[DFT (r2SCAN)] Bi₂RuO₆(110) surface (P-1, #2) (remark: perhaps lowered by a distortion): surface formation energy = 0.78 J/m2
[DFT (r2SCAN)] Tl₂Sn₂TaO₅ (Cmmm, #65): formation energy per atom = -1.57 eV per atom
[DFT (r2SCAN)] GdIn3O6 (Pca21): average volume per atom = 13.1 Å³ per atom
[DFT (r2SCAN)] TaNbO₄ (P2₁, #4): computed bandgap = 0.39 eV
[DFT (r2SCAN)] AgGe₄As₃ (P-43m, #215): compression modulus = 57 GPa
[DFT (r2SCAN)] Fe₉Ni₂Ir₅(221) surface (P4/mmm, #123): surface formation energy = 2.18 J/m2
[DFT (r2SCAN)] YV5Co3 (R-3m): computed bandgap = 0.00 eV
[r²SCAN+rVV10] FeSnSe3 (P21/m): maximum on-site magnetic moment = 3.24 Bohr magnetons, saturation magnetization = 0.00 T, magnitude of the spin polarization at the Fermi level = 0.00 %, E(lowest non-FM order) − E(FM) = -111 meV per magnetic atom
[DFT (r2SCAN)] Ti₇Mn₈Sn₅(312) surface (I4/m, #87): E_vac − EF = 4.21 eV
[DFT (r2SCAN)] Sc₃B₄C (C2, #5): formation energy per atom = -0.80 eV per atom
[DFT (r2SCAN)] MgWN₂ (P2₁/m, #11): computed bandgap = 0.00 eV
[r²SCAN+U] CuCd₄O₅ (P-1, #2): maximum on-site magnetic moment = 0.67 Bohr magnetons, saturation magnetization = 0.00 T, E(lowest non-FM order) − E(FM) = -1 meV per magnetic atom